DFT results

Calculations on the (010) surface of RbSbS<sub>2</sub> (P-1, no. 2) (9.2 Å thick film) with PBEsol yield a computed minimum direct band gap of 1.784 eV.
Calculations on a film with its surfaces parallel to the (110) planes of MoRu<sub>3</sub>Si<sub>2</sub> (ca. 8 Å thick, in the ordered crystal's own setting, outermost Ru sites occupied by Pt) with HSE06 yield a DOS within ~0.2 eV of E<sub>F</sub> of 0.321 states/eV per atom.
With HSE06, we obtain for the (10-10) surface of Mg<sub>2</sub>LaAu<sub>4</sub>Zn (R-3m, no. 166) (3.9 Å thick film) a workfunction of 3.09 eV.
With MACE-MPA-0 (machine-learned potential), we obtain for the (110) surface of Sc2RhPd (P4/mmm) (6.8 Å film) a surface energy of 1.26 J m⁻².
With WC, we obtain for CsRbNa<sub>2</sub>Cu<sub>2</sub>P<sub>2</sub> (Pm, no. 6) an average volume per atom of 26.2 Å^3/atom.
With PBEsol, we obtain for the (11-20) surface of SrHgO<sub>2</sub> (R-3m, no. 166) (11.5 Å thick film) a CBM depth below vacuum of 2.26 eV.
With PBEsol, we obtain for the (110) surface of Ta<sub>3</sub>Mo (Fm-3m, no. 225) (6.9 Å thick film) a DOS within ~0.2 eV of E<sub>F</sub> of 1.078 states/eV per atom.
With HSE06+D3(BJ), we obtain for NbVI<sub>6</sub> (P-31m, no. 162) a computed widest band gap in the vicinity of the Fermi level of 0.862 eV, a computed electronic gap between occupied and empty levels of 0.862 eV and a largest local spin magnetic moment μ<sub>spin</sub> of 2.660 μB.
With PBEsol, we obtain for YScIr (P-62m, no. 189) an average volume per atom of 21.1 Å^3/atom.
Calculations on the (100) surface of Nb4Au (C2/m) (6.7 Å film) with HSEsol yield a DOS within ~0.2 eV of E<sub>F</sub> of 1.115 states/eV per atom.
Calculations on the (11-20) surface of AlB2-type ScZn<sub>2</sub> (10.7 Å thick film) with HSE06 (remark: doubtful: it includes the strain energy of another functional's geometry) yield a surface energy of 1.58 J m⁻².
Calculations on In substituting for B (3-fold site) in LaB3O6 (C2/c) (1 in 12) with PBEsol (remark: doubtful: the cell isn't fully relaxed) yield a substitutional energy of 4.26 eV.
With HSE06, we obtain for a Vac<sub>Te</sub><sup>0</sup> center (site 1 of 6) in a sheet of BiIn<sub>2</sub>SbTe<sub>6</sub> (20-atom cell, μ<sub>i</sub> = μ<sub>i</sub>(pure element)) (remark: doubtful: it includes the strain energy of another functional's geometry) a defect formation enthalpy ΔH<sub>f</sub> of 1.00 eV.
Calculations on Sn substituting for Zn (site 1 of 2) in CaNi2Zn3 (P6/mmm) (11.1% Sn) with optB86b-vdW yield a DOS within ~0.4 eV of E<sub>F</sub> of 0.518 states/eV per atom.
With LDA, we obtain for CaAg<sub>6</sub>Ga<sub>4</sub> (P-6m2, no. 187) a DOS within ~0.4 eV of E<sub>F</sub> of 0.358 states/eV per atom.
With LDA, we obtain for a neutral B interstitial in Mg4Zn3 (R-3) (28-atom cell) a DOS within ~0.4 eV of E<sub>F</sub> of 0.314 states/eV per atom.
Calculations on the (100) surface of Mg<sub>2</sub>Zn<sub>2</sub>Al (P4/mbm, no. 127) (9.9 Å thick film) with HSE06 yield a workfunction of 3.54 eV.
Calculations on a film with its surfaces parallel to the (10-11) planes of Y<sub>2</sub>C (diyttrium carbide) (about 9 Å thick, with scandium in place of the outermost yttrium) with PBEsol yield a mean distance to the closest neighbouring atom of 2.312 Å, a vertical distance between the top and bottom atoms of 6.966 Å and a distance from a substituent to the closest unsubstituted atom of the slab of 2.188 Å.
Calculations on Ru<sub>2</sub>Ni<sub>2</sub>Cu (I4/mmm, no. 139) with PBEsol yield an average volume per atom of 11.8 Å^3/atom.
Calculations on the (11-20) surface of Na2Li2SrP2 (R-3m) (4.4 Å film) with HSE06 yield an IP of 3.20 eV.
Calculations on YTiCu<sub>3</sub>Pd<sub>3</sub> (Pm, no. 6) with PBEsol yield a formation enthalpy of -0.43 eV/atom.
With PBEsol, we obtain for a neutral O interstitial in Y3PO3 (P-1) (28-atom cell, from the pure elements) a defect formation enthalpy ΔH<sub>f</sub> of -3.16 eV.
Calculations on a Na<sub>Ir</sub><sup>0</sup> center in NaIrS<sub>2</sub> (R-3m, no. 166) (28-atom cell, μ<sub>i</sub> = μ<sub>i</sub>(pure element)) with LAK (remark: doubtful: it includes the strain energy of another functional's geometry) yield a defect formation enthalpy ΔH<sub>f</sub> of -0.05 eV.
Calculations on the (110) surface of MgAg2Zn (Fm-3m) (9.0 Å film) with vdW-DF3-opt2 (remark: doubtful: it includes the strain energy of another functional's geometry) yield a surface energy of 1.01 J m⁻².
With PET-OMat-S (machine-learned potential), we obtain for Mg<sub>8</sub>LaSb<sub>6</sub> (R-3, no. 148) an average volume per atom of 27.9 Å^3/atom.
Calculations on RbAu<sub>3</sub>Si (R3m, no. 160) with HSEsol yield a computed bandgap energy of 0.23 eV.
Calculations on a Ni<sub>Pd</sub> center in FeSi-type PdAl (substituted fraction x = 1/16) with HSE06 yield a DOS within ~0.4 eV of E<sub>F</sub> of 0.233 states/eV per atom.
With r2SCAN, we obtain for CdMg3Zn2Te6 (Cm) an effective mass of electrons of 0.17 m0.
Calculations on a Mg<sub>Mo</sub><sup>0</sup> center in MgMoF<sub>6</sub> (R-3, no. 148) (32-atom cell, μ<sub>i</sub> = μ<sub>i</sub>(pure element)) with r2SCAN (remark: doubtful: it relaxed to a cell whose proportions differ from the given one's by over 8%) yield a defect formation enthalpy ΔH<sub>f</sub> of -0.05 eV.
With r2SCAN, we obtain for CsRbK<sub>2</sub>PdPtTe<sub>4</sub> (P1, no. 1) (remark: doubtful) an effective mass of electrons of 0.55 m0.
Calculations on the (100) surface of SrAu<sub>2</sub>SiSe<sub>4</sub> (I222, no. 23) (6.6 Å thick film) with HISS yield a computed minimum direct band gap of 3.638 eV.
With MACE-MPA-0 (machine-learned potential), we obtain for Pd<sub>2</sub>Te<sub>3</sub> (P-3m1, no. 164) an average volume per atom of 24.2 Å^3/atom.